Calculated properties

Within DFT (PBEsol), Co4Ni (Immm) ((100) biaxial strain, ε = +2%) is found to have a longest distance from Ni to its first shell of neighbours of 2.490 Å and a strain normal to the (100) plane of -1.227 %.
Within DFT (r2SCAN), SrIrNi (Imma) is found to have a longest distance from Ni to its first shell of neighbours of 2.686 Å.
Pt3Ni2CuAl6 (Cmmm) (-0.75% biaxial strain in the (001) plane) was studied in DFT (r2SCAN), where its longest distance from Ni to its first shell of neighbours equals 3.217 Å and its strain normal to the (001) plane equals 1.331 %.
Ca2NiN2 (C2/m) (+1% uniaxial strain along [010]) was studied in DFT (r2SCAN), where its longest distance from Ni to its first shell of neighbours equals 1.899 Å.
TaVNi6 (Pmm2) was studied in DFT (r2SCAN), where its longest distance from Ni to its first shell of neighbours equals 2.665 Å.
Within DFT (r2SCAN), wolframite nickel tungsten oxide (under 2 GPa) is found to have a longest distance from Ni to its first shell of neighbours of 2.053 Å and a change in volume of -1.110 %.
Within DFT (PBEsol), Fe7Ni (Cmmm) is found to have a longest distance from Ni to its first shell of neighbours of 2.413 Å.
Fe2PtNi5 (Cmmm) ((001) biaxial strain, ε = +1%) was studied in DFT (PBEsol), where its longest distance from Ni to its first shell of neighbours equals 2.651 Å and its strain normal to the (001) plane equals -1.198 %.
Ni2Pd4Ge3 (Amm2) (-1% biaxial strain in the (001) plane) was studied in DFT (r2SCAN), where its longest distance from Ni to its first shell of neighbours equals 3.139 Å.
Within DFT (r2SCAN), ordered NiGe0.5Si0.5 (Pmc21) (-0.8% [100] uniaxial strain) is found to have a longest distance from Ni to its first shell of neighbours of 2.746 Å.
NiTa2Se6 (C2/m) (under 0.5 GPa) was studied in r2SCAN+rVV10, where its longest distance from Ni to its first shell of neighbours equals 2.325 Å and its change in volume equals -1.435 %.
Ta2IrNi8 (C2/m) ((001) biaxial strain, ε = +1.5%) was studied in DFT (r2SCAN), where its longest distance from Ni to its first shell of neighbours equals 2.691 Å and its strain normal to the (001) plane equals -1.481 %.
PtGe3Ni2Si3 (Amm2) (under 12 GPa) was studied in DFT (r2SCAN), where its longest distance from Ni to its first shell of neighbours equals 2.743 Å and its change in volume equals -9.146 %.
Ni6Cu5Al (Immm) (-2% [010] uniaxial strain) was studied in DFT (r2SCAN), where its longest distance from Ni to its first shell of neighbours equals 2.558 Å and its mean transverse strain equals 0.923 %.
Fe2Co5Ni5 (C2/m) ((010) biaxial strain, ε = +1%) was studied in DFT (PBEsol), where its longest distance from Ni to its first shell of neighbours equals 2.512 Å and its strain normal to the (010) plane equals -1.165 %.
MnFePt2Ni4 (Pmm2) was studied in DFT (PBEsol), where its longest distance from Ni to its first shell of neighbours equals 2.664 Å.
NiAg8In5 (Amm2) (under 5 GPa) was studied in DFT (r2SCAN), where its longest distance from Ni to its first shell of neighbours equals 3.051 Å and its change in volume equals -4.896 %.
Within DFT (r2SCAN), La2LuNiAl3Ge2 (Amm2) (+1% uniaxial strain along [010]) is found to have a longest distance from Ni to its first shell of neighbours of 3.001 Å and a mean transverse strain of -0.319 %.
FeNi2B (Pnma) was studied in DFT (PBEsol), where its longest distance from Ni to its first shell of neighbours equals 2.015 Å.
Within DFT (r2SCAN), ScNiAl2 (Cmcm) (+2.4% [100] uniaxial strain) is found to have a longest distance from Ni to its first shell of neighbours of 2.956 Å and a mean transverse strain of -0.769 %.
Within DFT (PBEsol), CoNiInSb (Pmma) ((100) biaxial strain, ε = -3%) is found to have a longest distance from Ni to its first shell of neighbours of 2.603 Å and a strain normal to the (100) plane of 4.429 %.
Within DFT (r2SCAN), NiAgCu6 (Pmm2) ((010) biaxial strain, ε = +1%) is found to have a longest distance from Ni to its first shell of neighbours of 2.639 Å and a strain normal to the (010) plane of -0.717 %.
Within hybrid DFT (HSE06), La4Ni3PtO10 (P-1) ((001) biaxial strain, ε = -1%) is found to have a longest distance from Ni to its first shell of neighbours of 2.164 Å and a strain normal to the (001) plane of 1.046 %.
Rh2Ni3 (Immm) ((001) biaxial strain, ε = +1.5%) was studied in DFT (PBEsol), where its longest distance from Ni to its first shell of neighbours equals 2.640 Å and its strain normal to the (001) plane equals -1.173 %.